- SrMgAu<sub>2</sub>Al<sub>2</sub> [P-3m1, No. 164]: r2SCAN states at Fermi level with spin-orbit coupling 0.31 per eV per atom